Simulation summary

According to r2SCAN, Pr₂Rh₂Cu(31-1) surface in C2/c, monoclinic has a work function Φ of 3.1 eV.

At the r2SCAN level, Nb₇B₄C₄(001) surface in Immm, orthorhombic shows a work function Φ of 3.1 eV.

At the r2SCAN level, Ce₂CoSi₂(10-1) surface in C2/m, monoclinic shows a work function Φ of 2.8 eV.

According to r2SCAN, the (111) surface of Heusler Ni2MnGe in Fm-3m has a work function Φ of 3.8 eV.

At the r2SCAN level, the (131) surface of Ta4Nb2C5 in C2/m shows a work function Φ of 3.6 eV.

According to r2SCAN, alpha-Co(20-21) surface in P6₃/mmc, hexagonal has a work function Φ of 4.7 eV. In experiments on Co (hcp, P63/mmc), the work function is 5 eV.

According to r2SCAN, FeSi-type TcSi(201) surface has a work function Φ of 4.5 eV.

At the r2SCAN level, MoBe₃(10-11) surface in R-3m, rhombohedral shows a work function Φ of 4.8 eV.

At the r2SCAN level, AgSbTe(010) surface in Pnma, orthorhombic shows a work function Φ of 5.0 eV.

At the r2SCAN level, the (10-12) surface of Nb2Fe3Al in P63/mmc shows a work function Φ of 3.9 eV.

According to r2SCAN, VIrBe₄(100) surface in F-43m, cubic has a work function Φ of 4.4 eV.

According to r2SCAN, TiSb₂(110) surface in I4/mcm, tetragonal has a work function Φ of 5.0 eV.

According to r2SCAN, Sc₂Al(10-13) surface in P6₃/mmc, hexagonal has a work function Φ of 3.5 eV.

At the r2SCAN level, Nd₂Co₂In(111) surface in Cmmm, orthorhombic shows a work function Φ of 3.6 eV.

At the r2SCAN level, the (131) surface of PdAg5 in Cmmm shows a work function Φ of 4.5 eV.

At the r2SCAN level, Heusler Ni₂VAl(110) surface (treated as non-magnetic) shows a work function Φ of 4.6 eV.

At the r2SCAN level, ZrTi₂(21-31) surface in P6/mmm, hexagonal shows a work function Φ of 3.4 eV.

At the r2SCAN+rVV10 level, the (201) surface of Sc2Si in Pnma shows a work function Φ of 3.3 eV.

At the r2SCAN level, Ti₂TlC(10-10) surface in P6₃/mmc, hexagonal shows a work function Φ of 4.0 eV.

At the r2SCAN level, Co₂VSi(331) surface in Fm-3m, cubic shows a work function Φ of 4.6 eV.

According to r2SCAN, Zr₃SiC(010) surface in Cmcm, orthorhombic has a work function Φ of 4.5 eV.

At the r2SCAN level, ScCu₆Si₂(102) surface in P4/mmm, tetragonal shows a work function Φ of 4.3 eV.

At the r2SCAN level, BaCu₃As₂(20-1) surface in C2/m, monoclinic shows a work function Φ of 4.1 eV.

According to r2SCAN+rVV10, Nb₈Fe(3-1-21) surface in R-3, rhombohedral has a work function Φ of 3.8 eV.